DFT results

Q: What does HSE06 give for a V(O)× center (next to 2 Ca and 4 Sr) in ordered Sr₀.₇₅Ca₀.₂₅O (space group Pm-3m, no. 221) (32-atom supercell)?
A: The average outward movement of the atoms coordinating the defect site is 0.070 Å and the displacement d_max of the most displaced host atom is 0.127 Å.

Task: estimate the PBEsol result for a neutral Mo vacancy (site 3 of 4) in Mo4C3 (space group R3m) (28-atom cell).
Answer: density of states within about 0.4 eV of the Fermi energy 0.573 states/eV per atom

Q: What does LDA give for a (11-20) slab of BiCo₂O₆ (space group P-31m, no. 162) (4.9-Å-thick slab) (remark: doubtful: it includes the strain energy of another functional's geometry)?
A: The E_surf is 1.55 J/m2.

Task: estimate the PBEsol result for the (100) surface of BaMnRhP2 (space group I-4m2) (7.8 Å film).
Answer: density of states within about 0.2 eV of the Fermi energy 0.583 states/eV per atom, near-EF spin polarization -39.14 % and maximum local spin moment 2.748 Bohr magnetons

Task: estimate the BEEF-vdW result for Ca₂GaPt₂ (space group P-1, no. 2).
Answer: density of states within about 0.4 eV of the Fermi energy 0.360 states/eV per atom

Q: What does r2SCAN give for a V(Ga)× center (site 1 of 3) in AsGa₅InSb₅ (space group P2, no. 3) (24-atom supercell)?
A: The average outward movement of the atoms coordinating the defect site is -0.195 Å and the displacement d_max of the most displaced host atom is 0.391 Å.

Task: estimate the HSE06 result for a (110) slab of Au₂MgSn (space group Fm-3m, no. 225) (9.5-Å-thick slab) (remark: doubtful: it includes the strain energy of another functional's geometry).
Answer: E_surf 0.53 J/m2

Task: estimate the PBEsol result for a neutral Rh-on-Pd antisite in RhPdCu6 (space group P4/mmm) (32-atom cell, from the pure elements).
Answer: E_form 0.62 eV

Task: estimate the PET-MAD-S 1.6 (machine-learned potential) result for Ti8C3N2 (space group C2/m).
Answer: E_form -1.24 eV/atom

Q: What does rVV10 give for ordered SnS₀.₅Se₁.₅ (space group Cm, no. 8) (remark: without LO-TO splitting)?
A: The ω_max(Γ) is 274 cm^-1.

Task: estimate the HSE06 result for a (101) slab of Ga₆La (space group P4/nbm, no. 125) (11.8-Å-thick slab).
Answer: calculated electronic band gap 0.00 eV

Task: estimate the r2SCAN result for a (001) slab of GaMgZn (space group C2/m, no. 12) (14.8-Å-thick slab).
Answer: electron work function 3.77 eV

Task: estimate the TM result for AuCo₂CuSn₄ (space group P-3m1, no. 164) (remark: doubtful: it includes the strain energy of another functional's geometry).
Answer: E_form -0.13 eV/atom

Task: estimate the MACE-MPA-0 (machine-learned potential) result for β-OsP₄.
Answer: E_form -0.40 eV/atom

Task: estimate the r2SCAN result for a Co(V) center (next to 6 N) in C₃N₃V₂Zr₄ (space group P3m1, no. 156) (1-in-6 replacement) (remark: doubtful).
Answer: total spin magnetic moment of the cell 5.375 Bohr magnetons

Q: What does PET-OMat-S (machine-learned potential) give for a V(In)× center (11-fold site) in In₅MgNi (space group P4/mmm, no. 123) (28-atom supercell, elemental reference states)?
A: The E_form is 0.37 eV.

Q: What does r2SCAN give for an Al(Mn) center in ClHMnO (space group Cmc2₁, no. 36) (1-in-8 replacement)?
A: The lattice constant a is 3.431 Å, the lattice parameter b is 6.017 Å, the c-axis lattice parameter is 10.30 Å, the doped-site bond distance d_avg, averaged over the 3 nearest neighbours is 1.866 Å and the relative change in mean atomic volume is -1.886 %.

Q: What does PBEsol give for CoPt₂W (space group I4/mmm, no. 139)?
A: The longitudinal wave velocity of the polycrystalline aggregate is 5.099 km s⁻¹, the transverse wave speed cT in a polycrystalline solid is 2.725 km s⁻¹ and the Debye temperature derived from elastic moduli is 377.5 K.

Q: What does PET-MAD-S 1.6 (machine-learned potential) give for Br₂CsF₂Rb (space group I4mm, no. 107)?
A: The atomic volume is 29.0 Å³ per atom.

Task: estimate the MS-PBEl result for a (010) slab of CrPt₅ (space group Cmmm, no. 65) (17.5-Å-thick slab).
Answer: calculated electronic band gap 0.00 eV

Q: What does r2SCAN give for an Ag(In)× center in AgAuIn₃PtY₃ (space group P3, no. 143) (27-atom supercell) (remark: doubtful)?
A: The density of states within about 0.4 eV of the Fermi energy is 0.449 states/eV per atom.

Q: What does HSE06 give for a 2D sheet of In₂Se₃Zr (space group P2₁/m, no. 11) (1 ML) (remark: doubtful: it includes the strain energy of another functional's geometry)?
A: The E_form is -0.93 eV/atom.

Task: estimate the PBEsol result for a Hg(Ag) center in AgNO₃ (space group R-3c, no. 167) (1-in-6 replacement).
Answer: energy of substitution 0.69 eV

Task: estimate the PBEsol result for the (001) surface of In8Sn (space group I4/mmm) (5.0 Å film) (remark: doubtful).
Answer: electron work function 4.28 eV

Task: estimate the HISS result for a Ga(Te)× center in Ga₂MnS₃Te (space group P1, no. 1) (35-atom supercell).
Answer: calculated maximum gap around the Fermi energy 1.761 eV, calculated HOMO-LUMO gap 1.761 eV, total spin magnetic moment of the cell 24 Bohr magnetons and maximum local spin moment 4.514 Bohr magnetons

Q: What does r2SCAN give for a V(Zn)× center in Ga₂YZn (space group P4/mmm, no. 123) (32-atom supercell)?
A: The density of states within about 0.4 eV of the Fermi energy is 0.359 states/eV per atom.

Q: What does HSE03+SOC give for a (100) slab of ordered LaP₀.₂As₀.₈ (space group Immm, no. 71) (8.6-Å-thick slab) (remark: doubtful: this k-mesh is coarse for a metal)?
A: The ionization potential (IP) is 3.47 eV.

Q: What does HSE06 give for a F(N) center in pyrite-type GeN₂ (space group Pa-3, no. 205) (x_F = 3.12%)?
A: The calculated maximum gap around the Fermi energy is 3.502 eV and the calculated HOMO-LUMO gap is 3.502 eV.

Q: What does r2SCAN+D3(BJ) give for a (100) slab of Bi₂GeRh₃ (space group Cmc2₁, no. 36) (11.6-Å-thick slab)?
A: The E_surf is 1.09 J/m2.

Q: What does BLYP give for a (001) slab of Al₂Pd₂Zn₃ (space group C2/m, no. 12) (12.6-Å-thick slab) (remark: doubtful: it includes the strain energy of another functional's geometry)?
A: The E_surf is 0.79 J/m2.

Q: What does r2SCAN+SOC give for AgGaSc (space group P-6m2, no. 187)?
A: The E_form is -0.48 eV/atom.

Q: What does r2SCAN give for Ti substituting for Bi (3-fold site) in pilsenite (Bi4Te3) (space group R-3m) (1 in 16)?
A: The lattice constant a is 4.472 Å, the c-axis lattice parameter is 42.15 Å, the doped-site bond distance d_avg, averaged over the 3 nearest neighbours is 2.987 Å and the relative change in mean atomic volume is -3.309 %.